Fr2PdS2 (Immm)
functional: r2SCAN+rVV10
theoretical band gap: 1.2 eV

Ca2GaBi4 (I4/mmm)
functional: r2SCAN+rVV10
theoretical band gap: 0.0 eV